DFT results

| formula | system | functional | remark | out-of-plane electric field in the film (negative if it opposes the polarization) [MV/cm] |
|---|---|---|---|---|
| w-Al0.67Sc0.33N(0001) capacitor (W(110) electrodes, shorted, V = 0) | 8 cation planes thick, ordered alloy with zigzag chains of the rarer cation, bcc W strained to fit the film, abrupt single-domain model, with 1 N added for each outermost cation at its top interface, polarized away from the top interface | PBEsol on r²SCAN+rVV10 geometries | not checked against measurements; an electrode reconstructed | -5.6 |